Computed values

Q: What does PBEsol on HSE06 geometries give for a defect pair of a substitutional Sr impurity at the Hf site and a substitutional F impurity at the O site in baddeleyite-type hafnium oxide (charge 0, spin 1/2, on the O site with 3 Hf at a mean 2.08 Å, about C1 symmetry, nucleus: Hf with 7 O at 2.03 to 2.27 Å, 3.91 Å from the atom with the most spin) (remark: this charge is never the stable one)?
A: The Voronoi atomic spin population ρ is 0.008 electrons.

Task: estimate the DD-PBE0 on HSE06 geometries result for Rh at an interstitial site in 4H-silicon carbide (space group P63mc) (4H polytype, charge 0, spin 1/2, about C1 symmetry, nucleus: Si with 3 C at 1.84 to 1.99 Å and 1 Rh at 2.14 Å, 2.66 Å from the atom with the most spin).
Answer: Voronoi atomic spin population ρ 0.026 electrons